According to PET-OMat-S (machine-learned potential), ZnAg3La2 (Cm) has a G_VRH of 16.46 GPa, a Young's modulus (Voigt–Reuss–Hill average) of 44.76 GPa, a Poisson's ratio from the Hill-averaged bulk and shear moduli of 0.360, a longitudinal wave speed c_L in a polycrystal of 3.140 km/s, an aggregate shear-wave velocity V_S of 1.469 km/s and a θ_D from elastic constants of 170.2 K.
At the PET-MAD-S 1.6 (machine-learned potential) level, RbZn4P2Bi (R-3m) shows a G_VRH of 26.26 GPa, a Young's modulus (Voigt–Reuss–Hill average) of 66.37 GPa, a stiffness matrix element C11 of 97.17 GPa, a stiffness matrix element C12 of 30.72 GPa, a stiffness matrix element C13 of 24.69 GPa and a stiffness matrix element C33 of 72.40 GPa.
According to PBEsol, Ga3PAs2 (Imm2) has a G_VRH of 46.45 GPa, a Young's modulus (Voigt–Reuss–Hill average) of 115.3 GPa, a Poisson's ratio from the Hill-averaged bulk and shear moduli of 0.241, an empirically estimated Vickers hardness of 7.014 GPa and a longitudinal wave speed c_L in a polycrystal of 5.242 km/s.
According to PET-OMat-S+D3(BJ) (machine-learned potential), Ge5C3 (I-42m) has a G_VRH of 103.6 GPa, a Young's modulus (Voigt–Reuss–Hill average) of 247.9 GPa, a stiffness matrix element C11 of 240.1 GPa, a stiffness matrix element C12 of 82.73 GPa, a stiffness matrix element C13 of 85.86 GPa and a stiffness matrix element C33 of 235.5 GPa.
At the SevenNet-0 (machine-learned potential) level, AuSrGe3 (I4mm) shows a G_VRH of 8.31 GPa, a Young's modulus (Voigt–Reuss–Hill average) of 23.86 GPa, a stiffness matrix element C11 of 69.28 GPa, a stiffness matrix element C12 of 59.81 GPa, a stiffness matrix element C13 of 57.01 GPa and a stiffness matrix element C33 of 74.69 GPa.
At the MACE-MPA-0 (machine-learned potential) level, HgMg5O6 (P4/mmm) shows a G_VRH of 68.01 GPa, a Young's modulus (Voigt–Reuss–Hill average) of 171.3 GPa, a stiffness matrix element C11 of 272.3 GPa, a stiffness matrix element C12 of 66.71 GPa, a stiffness matrix element C13 of 70.03 GPa and a stiffness matrix element C33 of 149.7 GPa.
According to rev-vdW-DF2, Ag2Cs3Br (P4/mmm) has a G_VRH of 7.70 GPa, a Young's modulus (Voigt–Reuss–Hill average) of 18.73 GPa, a stiffness matrix element C11 of 20.19 GPa, a stiffness matrix element C12 of 6.04 GPa and a stiffness matrix element C13 of 6.30 GPa.
At the SevenNet-0 (machine-learned potential) level, Pt8Ta (I4/mmm) shows a G_VRH of 39.79 GPa, a Young's modulus (Voigt–Reuss–Hill average) of 113.0 GPa, a stiffness matrix element C11 of 291.0 GPa, a stiffness matrix element C12 of 206.7 GPa, a stiffness matrix element C13 of 213.6 GPa and a stiffness matrix element C33 of 265.6 GPa.